Within DFT (r2SCAN), an O atom (bonded to 2 In and 1 Ga; 3.62 Å from the defect) at an O vacancy (charge +2; the missing O was bonded to 3 In; nearest metals In at 2.2 Å, In at 2.3 Å, In at 2.6 Å, Ga at 3.3 Å and Zn at 3.7 Å) in low-density amorphous InGaZnO4 (4.75 g/cm³) (remark: such values missed their lab check; a learned potential made the glass; includes a lasting rearrangement of the glass) is found to have a ¹⁷O C_Q of 5.29 MHz and a ηQ of 0.58.

Ta at the Hf position (TaHf) in monoclinic HfO2 (charge 0, spin 1/2, about C1 symmetry, nucleus: O with 1 Ta at 2.01 Å and 2 Hf at 2.07 to 2.13 Å, 2.01 Å from the atom with the most spin) was studied in PBEsol on HSE06 geometries, where its ¹⁷O A_iso equals 3.97 MHz, its uniaxial hyperfine constant b of the oxygen-17 nucleus (A∥ = a + 2b) equals -2.55 MHz, its ¹⁷O CQ equals -1.36 MHz and its atomic spin population (Voronoi partitioning) equals 0.030 electrons.